DFT results

We ran hybrid DFT (HSE06) on the point defect C<sub>Si</sub> in 4H-SiC and found that its net spin moment (charge 0) is 0 μB. We ran r2SCAN with HSE06 band edges on Li on Hg's site in Hg2Ge2AsP3 [C2] (in the growth that favours it most) and found that its formation energy with Fermi level in mid gap is 0.50 eV. When the Si<sub>Sc</sub>-Si<sub>Sc</sub> associate in cubic Sc<sub>2</sub>O<sub>3</sub> is calculated with DFT (r2SCAN) (remark: the host may rearrange around Si_Sc–Si_Sc(+4)), the transition level above valence band (+4/+3) is -0.19 eV. We ran r2SCAN+rVV10 on a random solid solution of Hg<sub>x</sub>Mn<sub>1−x</sub>Se (x = 0.25) [F-43m, No. 216] and found that its formation energy is -0.73 eV per atom. When a (110) slab of RhSbO<sub>4</sub> [I4<sub>1</sub>md, No. 109] (terminated by 2 O, with RhSb beneath, from the bulk band edges) is calculated with DFT (r2SCAN), the electron affinity is 5.69 eV. When interstitial H in ZnSnSbAs [Cc] is calculated with r2SCAN+rVV10 with HSE06 band edges (remark: further charges may be stable), the transition level above valence band (+1/-1) is 0.43 eV and the transition level below conduction band (+1/-1) is 0.08 eV. When a small hole polaron in GeSi<sub>3</sub> [P-4m2, No. 115] is calculated with DFT (r2SCAN) (remark: no self-trapped carrier was found), the trapping energy is 0.00 eV. We ran DFT (r2SCAN) on a (110) slab of D03 Fe<sub>3</sub>Si (Fe<sub>3</sub>Si-terminated, with Fe<sub>3</sub>Si beneath) and found that its moment within spheres of topmost atoms (Fe) is 2.77 μB. We ran r2SCAN+U on a random alloy of SrV0.75Ge0.25O3 [Pm-3m] and found that its mean sizes of spin moments in atomic spheres (V) is 0.80 μB. We ran r2SCAN with HSE06 band edges on the point defect Vac<sub>Sr</sub> in SrBi<sub>6</sub>O<sub>20</sub>P<sub>4</sub> [P-1, No. 2] (remark: further charges may be stable) and found that its unpaired electrons (charge +2) is 0.00, its unpaired electrons (charge +1) is 1, its unpaired electrons (charge -1) is 1 and its unpaired electrons (charge -2) is 0.00. When the point defect Mn<sub>Bi</sub> in BiLaBa<sub>2</sub>O<sub>6</sub> [C2/m, No. 12] is calculated with r2SCAN with HSE06 band edges, the emission width at 300 K (electron capture at charge 0) is 0.50 eV. When the (011) surface of Ni4Sn3Sb [Pmm2] (ending in Sn over 2 Ni, Sn and Sb and, on the other side, ending in Sn over 2 Ni and Sb) is calculated with DFT (r2SCAN), the mean surface energy is 1.40 J/m² and the mean tensile surface stress averaged over directions is 1.1 N/m. When the O<sub>i</sub>-Ta<sub>Zr</sub> associate in monoclinic ZrO<sub>2</sub> [P2<sub>1</sub>/c, No. 14] is calculated with hybrid DFT (HSE06) (remark: shallow levels aren't counted), the highest stable charge is 2 e. We ran DFT (r2SCAN) on the (210) surface of CsBC3BrF9 [P213] (ending in F (out of CsBF2) over F (out of CF4), CF (out of C2F), F (out of 4 F), F, C, F (out of BF), B (out of BF), CsBr2F2, F, CF, 3 F (out of 4 F), C (out of C2F), CF3 (out of CF4), CsBF2, C2F2, CsBF (out of CsBF2) and CF4) and found that its filled surface states above valence top is 0.57 eV, its empty surface states below conduction bottom is 0.16 eV and its tensile surface stress averaged over directions is 0.0 N/m. When Cu2HgSnTe4 [I-42m] is calculated with r2SCAN+rVV10, the volume is 29.7 Å³ per atom. We ran r2SCAN+rVV10 on TaTiSe<sub>4</sub> [P2/m, No. 10] and found that its formation energy is -1.11 eV per atom. We ran DFT (r2SCAN) on the neutral point defect Vac<sub>Ni</sub> in Ni<sub>4</sub>Y<sub>3</sub>B<sub>4</sub>C<sub>3</sub> [I4/mmm, No. 139] (Ni-rich conditions) and found that its unrelaxed formation energy is 2.35 eV and its change of net moment is 0.0 μB. When a (20-1) slab of CrY<sub>2</sub>O<sub>6</sub> [C2/c, No. 15] (terminated by 2 O, with O beneath, from the bulk band edges) is calculated with DFT (r2SCAN), the electron affinity is 5.04 eV. We ran DFT (r2SCAN) on a (100) slab of CuNb<sub>4</sub>Si [P4/mcc, No. 124] (Nb-terminated, with Nb and Si beneath) and found that its work function is 3.82 eV. When Ge on As's site in CoAs2 [P21/c] (site 4e at 0.35 0.63 0.13) is calculated with r2SCAN with HSE06 band edges, the transition level above valence band (0/-1) is 0.01 eV and the transition level below conduction band (0/-1) is 0.27 eV. We ran r2SCAN+U on the (210) surface of perovskite KNiF3 [Pm-3m] (ending in half a plane of KF over NiF2) and found that its calculated gap at face is 3.24 eV. We ran r2SCAN with HSE06 band edges on the point defect N<sub>O</sub> in Cs<sub>2</sub>C<sub>2</sub>O<sub>4</sub> [P2<sub>1</sub>/c, No. 14] (4e position (0.23, 0.05, 0.33), grown under conditions most conducive to this defect) and found that its formation energy with Fermi level at valence band top (charge +1) is -0.18 eV, its formation energy with Fermi level at valence band top (charge 0) is 2.80 eV and its formation energy with Fermi level at valence band top (charge -1) is 5.93 eV. When MgCaP<sub>2</sub>Se<sub>6</sub> [R3, No. 146] is calculated with hybrid DFT (HSE06), the calculated layer band gap is 3.10 eV. We ran DFT (r2SCAN) on a neutral Ta vacancy in Ta4C3N [Pm-3m] (site 3c at 0 0.5 0.5, Ta-rich) and found that its formation energy is 1.53 eV. We ran DFT (r2SCAN) on a (10-10) slab of Rh<sub>2</sub>SrO<sub>6</sub> [P-31m, No. 162] (terminated by half a plane of SrO<sub>2</sub>, with Rh beneath) and found that its surface energy is 1.11 J/m². We ran r2SCAN with HSE06 band edges on the point defect Vac<sub>F</sub> in LaCO<sub>3</sub>F [P-62m, No. 189] (1a position with (x, y, z) = (0, 0, 0)) (remark: The perfect crystal gains by a distortion that a defect or a carrier set off in another calculation, so it is probably unstable at 0 K, and these numbers are for the undistorted form; From another starting structure this defect rearranged the whole cell, so a lower form exists, its energies are upper limits, and its levels may be wrong) and found that its zero phonon line (hole capture at charge 0) is 4.78 eV, its relaxation energy (hole capture at charge 0) is 1.29 eV, its mean phonon energy (hole capture at charge 0) is 61 meV, its lower bound on the Huang Rhys factor (hole capture at charge 0) is 21.2, its classical barrier to nonradiative capture (hole capture at charge 0) is 2.37 eV and its emission peak if radiative (hole capture at charge 0) is 3.50 eV. We ran hybrid DFT (HSE06) on the H<sub>i</sub>-C<sub>Al</sub> associate in corundum (Al<sub>2</sub>O<sub>3</sub>) (remark: C_Al–H_i(-2) has rearranged away from the named sites) and found that its net spin moment (charge -2) is 0 μB. When the (110) surface of PtSnTe [P213] (ending in half a plane of Sn over Pt2SnTe) is calculated with DFT (r2SCAN), the surface energy is 1.02 J/m². When a (0001) slab of ScBiTeO<sub>6</sub> [P-31c, No. 163] (terminated by half a plane of Bi, with 3 O beneath, from the bulk band edges) is calculated with hybrid DFT (HSE06), the electron affinity is 2.59 eV. We ran hybrid DFT (HSE06) on a (001) slab of Sn<sub>3</sub>Ca<sub>2</sub>O<sub>8</sub> [C2/m, No. 12] (Ca-terminated, with 2 O beneath, from the bulk band edges) and found that its electron affinity is 2.36 eV. When the neutral point defect Vac<sub>Ta</sub> in Ga<sub>3</sub>Ta<sub>5</sub> [I4/mcm, No. 140] (Wyck. 4b, frac. coords. 0 0.5 0.25, Ta-rich environment) is calculated with DFT (r2SCAN), the formation energy is 2.35 eV. When a (100) slab of double perovskite TaInBa<sub>2</sub>O<sub>6</sub> (InTaO<sub>4</sub>-terminated, with O beneath, from the bulk band edges) is calculated with hybrid DFT (HSE06), the electron affinity is 0.95 eV.